Simulation summary

We ran r2SCAN on a hydroxyl's O at interstitial H (charge +1) in amorphous indium gallium zinc oxide with an atomic ratio of In:Ga:Zn = 1:3:6 (remark: such values missed their lab check; a learned potential made the glass; some sites aren't minima in HSE06; some sites include a lasting rearrangement of the glass) and found that its ¹⁷O NMR quadrupolar coupling magnitude abs(C_Q), averaged over 31 sites is 5.36 MHz, its 31-site minimum of the magnitude of C_Q = eQV_zz/h for O-17 is 2.62 MHz, its 31-site maximum of the magnitude of C_Q = eQV_zz/h for O-17 is 7.36 MHz, its 1σ spread in the magnitude of C_Q(¹⁷O) across 31 sites is 1.25 MHz, its mean magnitude of the ¹⁷O quadrupolar coupling constant C_Q over the 7 sites coordinated by 1 Ga and 1 Zn is 6.09 MHz and its mean magnitude of the ¹⁷O quadrupolar coupling constant C_Q over the 3 sites coordinated by 1 Ga and 2 Zn is 5.40 MHz. We ran HSE06 on r2SCAN geometries on the O atom (of those within 4 Å) whose 1s level changes most at an O vacancy holding one H (charge -1; with two electrons trapped on metals) in amorphous indium gallium zinc oxide with an atomic ratio of In:Ga:Zn = 3:1:2 (remark: such values missed their lab check; a learned potential made the glass; most sites may ionize in a larger cell; some sites aren't minima in HSE06; some sites include a lasting rearrangement of the glass; most sites are probably less stable than at charge +1) and found that its ¹⁷O NMR quadrupolar coupling magnitude abs(C_Q), averaged over 22 sites is 3.69 MHz, its 22-site minimum of the magnitude of C_Q = eQV_zz/h for O-17 is 1.42 MHz, its 22-site maximum of the magnitude of C_Q = eQV_zz/h for O-17 is 5.74 MHz, its 1σ spread in the magnitude of C_Q(¹⁷O) across 22 sites is 1.35 MHz, its mean magnitude of the ¹⁷O quadrupolar coupling constant C_Q over the 4 sites coordinated by 2 In and 1 Ga is 4.62 MHz and its mean absolute value of C_Q(O-17) over the 3 sites bonded to 2 In, 1 Ga plus 1 Zn is 2.07 MHz. We ran LAK on r2SCAN geometries on the O atom (of those within 4 Å) whose 1s level changes most at an O vacancy (charge 0) in In-Ga-O in the amorphous phase (In:Ga at. ratio 1:1) (remark: such values missed their lab check; a learned potential made the glass; some sites may ionize in a larger cell; some sites aren't minima in HSE06; some sites include a lasting rearrangement of the glass) and found that its mean magnitude of the ¹⁷O quadrupolar coupling constant C_Q over the 3 sites coordinated by 2 In and 2 Ga is 3.10 MHz, its ¹⁷O quadrupole coupling constant magnitude C_Q averaged over the 3 sites where the ¹⁷O bonds to 3 In is 3.81 MHz, its mean magnitude of the ¹⁷O quadrupolar coupling constant C_Q over the 3 sites coordinated by 3 In and 1 Ga is 3.05 MHz and its mean magnitude of the ¹⁷O quadrupolar coupling constant C_Q over the 5 sites coordinated by 1 In and 2 Ga is 4.79 MHz. When a hydroxyl's O at an O vacancy holding two H (charge +2) in amorphous In-Zn oxide (In:Zn = 1:5) is calculated with HSE06 on r2SCAN geometries (remark: such values missed their lab check; a learned potential made the glass; some sites include a lasting rearrangement of the glass), the ¹⁷O NMR quadrupolar coupling magnitude abs(C_Q), averaged over 6 sites is 5.03 MHz, the 6-site minimum of the magnitude of C_Q = eQV_zz/h for O-17 is 3.46 MHz, the 6-site maximum of the magnitude of C_Q = eQV_zz/h for O-17 is 7.27 MHz and the 1σ spread in the magnitude of C_Q(¹⁷O) across 6 sites is 1.27 MHz. We ran LAK on r2SCAN geometries on the O atom (of those within 4 Å) whose 1s level changes most at an O vacancy holding one H (charge +1) in In-Zn-O in the amorphous phase (In:Zn at. ratio 1:2) (remark: such values missed their lab check; a learned potential made the glass; some sites include a lasting rearrangement of the glass) and found that its mean magnitude of the ¹⁷O quadrupolar coupling constant C_Q over the 5 sites coordinated by 1 In and 3 Zn is 2.35 MHz. We ran HSE06 on r2SCAN geometries on the O atom (of those within 4 Å) whose 1s level changes most at an O vacancy (charge 0) in In-Zn-O in the amorphous phase (In:Zn at. ratio 2:1) (remark: such values missed their lab check; a learned potential made the glass; some sites may ionize in a larger cell; some sites aren't minima in HSE06; some sites include a lasting rearrangement of the glass) and found that its ¹⁷O NMR quadrupolar coupling magnitude abs(C_Q), averaged over 23 sites is 3.53 MHz, its 23-site minimum of the magnitude of C_Q = eQV_zz/h for O-17 is 1.19 MHz, its 23-site maximum of the magnitude of C_Q = eQV_zz/h for O-17 is 5.98 MHz, its 1σ spread in the magnitude of C_Q(¹⁷O) across 23 sites is 1.60 MHz, its ¹⁷O quadrupole coupling constant magnitude C_Q averaged over the 7 sites where the ¹⁷O bonds to 3 In is 5.39 MHz and its mean magnitude of the ¹⁷O quadrupolar coupling constant C_Q over the 6 sites coordinated by 3 In and 1 Zn is 2.49 MHz. We ran LAK on r2SCAN geometries on the O atom (of those within 4 Å) whose 1s level changes most at an O vacancy holding one H (charge -1; with two electrons trapped on metals) in amorphous indium gallium zinc oxide with an atomic ratio of In:Ga:Zn = 5:1:6 (remark: such values missed their lab check; a learned potential made the glass; most sites may ionize in a larger cell; some sites aren't minima in HSE06; some sites include a lasting rearrangement of the glass; most sites are probably less stable than at charge +1) and found that its ¹⁷O NMR quadrupolar coupling magnitude abs(C_Q), averaged over 28 sites is 3.01 MHz, its 28-site minimum of the magnitude of C_Q = eQV_zz/h for O-17 is 1.48 MHz, its 28-site maximum of the magnitude of C_Q = eQV_zz/h for O-17 is 5.25 MHz and its 1σ spread in the magnitude of C_Q(¹⁷O) across 28 sites is 1.18 MHz. When a hydroxyl's O at interstitial H (charge -1; with two electrons trapped on metals) in amorphous indium gallium zinc oxide with an atomic ratio of In:Ga:Zn = 2:1:1 is calculated with LAK on r2SCAN geometries (remark: such values missed their lab check; a learned potential made the glass; most sites may ionize in a larger cell; some sites aren't minima in HSE06; most sites include a lasting rearrangement of the glass; most sites are probably less stable than at charge +1), the ¹⁷O NMR quadrupolar coupling magnitude abs(C_Q), averaged over 33 sites is 5.58 MHz, the 33-site minimum of the magnitude of C_Q = eQV_zz/h for O-17 is 2.18 MHz, the 33-site maximum of the magnitude of C_Q = eQV_zz/h for O-17 is 7.27 MHz, the 1σ spread in the magnitude of C_Q(¹⁷O) across 33 sites is 1.05 MHz and the mean magnitude of the ¹⁷O quadrupolar coupling constant C_Q over the 6 sites coordinated by 2 In and 1 Zn is 5.86 MHz. When a hydroxyl's O at interstitial H (charge +1) in amorphous indium gallium zinc oxide with an atomic ratio of In:Ga:Zn = 10:1:1 is calculated with HSE06 on r2SCAN geometries (remark: such values missed their lab check; a learned potential made the glass; some sites aren't minima in HSE06; some sites include a lasting rearrangement of the glass), the ¹⁷O NMR quadrupolar coupling magnitude abs(C_Q), averaged over 28 sites is 5.51 MHz, the 28-site minimum of the magnitude of C_Q = eQV_zz/h for O-17 is 3.38 MHz, the 28-site maximum of the magnitude of C_Q = eQV_zz/h for O-17 is 7.50 MHz, the 1σ spread in the magnitude of C_Q(¹⁷O) across 28 sites is 1.08 MHz, the ¹⁷O quadrupole coupling constant magnitude C_Q averaged over the 6 sites where the ¹⁷O bonds to 2 In is 6.37 MHz and the mean magnitude of the ¹⁷O quadrupolar coupling constant C_Q over the 7 sites coordinated by 2 In and 1 Zn is 5.42 MHz. When a hydroxyl's O at interstitial H (charge -1; with two electrons trapped on metals) in amorphous Ga-Zn oxide (Ga:Zn = 1:2) is calculated with r2SCAN (remark: such values missed their lab check; a learned potential made the glass; some sites may ionize in a larger cell; some sites aren't minima in HSE06; most sites include a lasting rearrangement of the glass; most sites are probably less stable than at charge +1), the mean magnitude of the ¹⁷O quadrupolar coupling constant C_Q over the 10 sites coordinated by 1 Ga and 2 Zn is 4.92 MHz, the ¹⁷O quadrupole coupling constant magnitude C_Q averaged over the 6 sites where the ¹⁷O bonds to 2 Zn is 6.41 MHz and the ¹⁷O quadrupole coupling constant magnitude C_Q averaged over the 8 sites where the ¹⁷O bonds to 3 Zn is 5.54 MHz. When a hydroxyl's O at interstitial H (charge -1; with two electrons trapped on metals) in amorphous indium gallium zinc oxide with an atomic ratio of In:Ga:Zn = 1:3:2 is calculated with r2SCAN (remark: such values missed their lab check; a learned potential made the glass; some sites may ionize in a larger cell; some sites include a lasting rearrangement of the glass; most sites are probably less stable than at charge +1), the ¹⁷O NMR quadrupolar coupling magnitude abs(C_Q), averaged over 33 sites is 5.90 MHz, the 33-site minimum of the magnitude of C_Q = eQV_zz/h for O-17 is 2.14 MHz, the 33-site maximum of the magnitude of C_Q = eQV_zz/h for O-17 is 7.73 MHz, the 1σ spread in the magnitude of C_Q(¹⁷O) across 33 sites is 1.13 MHz, the mean magnitude of the ¹⁷O quadrupolar coupling constant C_Q over the 8 sites coordinated by 1 Ga and 1 Zn is 6.45 MHz and the mean absolute value of C_Q(O-17) over the 7 sites bonded to 1 In, 1 Ga plus 1 Zn is 5.49 MHz. When the O atom (of those within 4 Å) whose 1s level changes most at an O vacancy holding one H (charge +1) in amorphous indium gallium zinc oxide with an atomic ratio of In:Ga:Zn = 3:1:1 is calculated with HSE06 on r2SCAN geometries (remark: such values missed their lab check; a learned potential made the glass; some sites include a lasting rearrangement of the glass), the ¹⁷O NMR quadrupolar coupling magnitude abs(C_Q), averaged over 24 sites is 3.47 MHz, the 24-site minimum of the magnitude of C_Q = eQV_zz/h for O-17 is 1.24 MHz, the 24-site maximum of the magnitude of C_Q = eQV_zz/h for O-17 is 5.77 MHz, the 1σ spread in the magnitude of C_Q(¹⁷O) across 24 sites is 1.39 MHz, the mean magnitude of the ¹⁷O quadrupolar coupling constant C_Q over the 5 sites coordinated by 2 In and 2 Zn is 3.18 MHz and the ¹⁷O quadrupole coupling constant magnitude C_Q averaged over the 3 sites where the ¹⁷O bonds to 3 In is 4.79 MHz. We ran r2SCAN on the O atom (of those within 4 Å) whose 1s level changes most at an O vacancy holding one H (charge -1; with two electrons trapped on metals) in amorphous indium gallium zinc oxide with an atomic ratio of In:Ga:Zn = 1:4:1 (remark: such values missed their lab check; a learned potential made the glass; some sites may ionize in a larger cell; some sites include a lasting rearrangement of the glass; most sites are probably less stable than at charge +1) and found that its mean magnitude of the ¹⁷O quadrupolar coupling constant C_Q over the 6 sites coordinated by 1 In and 2 Ga is 4.49 MHz. We ran HSE06 on r2SCAN geometries on the O atom (of those within 4 Å) whose 1s level changes most at an O vacancy holding one H (charge +1) in amorphous In-Ga-Zn oxide (In:Ga:Zn = 1:2:1) (remark: such values missed their lab check; a learned potential made the glass; some sites include a lasting rearrangement of the glass) and found that its mean absolute value of C_Q(O-17) over the 3 sites bonded to 1 In, 1 Ga plus 1 Zn is 6.02 MHz.